With r²SCAN, we obtain for CaMnTe2 (C2/m) (remark: doubtful) an average electron effective mass of 0.44 mₑ.
With r²SCAN, we obtain for B₂HgO₆Sr₂ (R3̄m) an average electron effective mass of 0.38 mₑ.
With GGA-PBEsol, we obtain for Pb₆SeTe₅ (P3̄m1) (+1% [112̄0] uniaxial strain) (remark: doubtful) an average electron effective mass of 0.12 mₑ.
Calculations on PtS₄Zr (P2/m) with DFT-LDA yield an average electron effective mass of 0.40 mₑ.
Calculations on AlGaN₃Y (C2/m) with GGA-PBEsol yield an average electron effective mass of 0.50 mₑ.
With LAK, we obtain for BiLi₂NbO₆ (Amm2) (remark: doubtful) an average electron effective mass of 0.70 mₑ.
With vdW-DF-C09, we obtain for Zn3SeTe2 (C222) an average electron effective mass of 0.09 mₑ.
With r²SCAN, we obtain for Al₄As₅Ga₄P₃ (Pm) (-1.6% [010] uniaxial strain) an average electron effective mass of 0.35 mₑ.
Calculations on barium yttrium niobate (Fm3̄m) with DFT-LDA (remark: doubtful) yield an average electron effective mass of 0.64 mₑ.
Calculations on Ba₄InNbO₈ (C2/m) with r²SCAN (remark: doubtful) yield an average electron effective mass of 2.27 mₑ.
Calculations on HfTiN2F2 (P-4m2) with revPBE yield an average electron effective mass of 3.61 mₑ.
Calculations on AlBN₂ (P4̄m2) (biaxially strained by +1% in the (110) plane) with r2SCAN+D3(BJ) yield an average electron effective mass of 0.40 mₑ.
With GGA-PBEsol, we obtain for CdMgSe₄Zn₂ (P4̄2m) (biaxially strained by +1.6% in the (110) plane) an average electron effective mass of 0.10 mₑ.
Calculations on ordered Ga₀.₇₅Al₀.₂₅N (Amm2) (-1% [010] uniaxial strain) with GGA-PBEsol yield an average electron effective mass of 0.20 mₑ.
With GFN1-xTB (tight binding), we obtain for AlB₃N₃P (Cm) (+3% biaxial strain in (001), no Poisson relaxation) (remark: doubtful) an average electron effective mass of 0.75 mₑ.
With GGA-PBEsol, we obtain for a sheet of SrBiS2F an average electron effective mass of 0.10 mₑ.
Calculations on PtS₄Sn (P3̄m1) (biaxially strained by -1% in the (0001) plane) with r2SCAN+rVV10 yield an average electron effective mass of 0.45 mₑ.
Calculations on zinc aluminum selenide (I4̄) (-2% [001] uniaxial strain) with GGA-PBE yield an average electron effective mass of 0.19 mₑ.
Calculations on Zr3GeO8 (Pmmm) (+1% uniaxial strain along [010]) with GGA-PBE yield an average electron effective mass of 0.34 mₑ.
Calculations on lithium gallium disulfide (R3m) with revPBE+D3(BJ) yield an average electron effective mass of 0.21 mₑ.
With TASK, we obtain for cubic SrSnO3 (Pm-3m) an average electron effective mass of 0.25 mₑ.
Calculations on InAlO3 (R-3c) with optB86b-vdW yield an average electron effective mass of 0.29 mₑ.
With GGA-PBE, we obtain for BaSrCaMgGe2O8 (P3m1) an average electron effective mass of 0.39 mₑ.
Calculations on potassium bromide (Fm3̄m) (in the KCl lattice) with r²SCAN yield an average electron effective mass of 0.36 mₑ. As measured, unstrained KBr (Fm-3m) has an electron mass of 0.7 m_e (polaron mass, cyclotron resonance).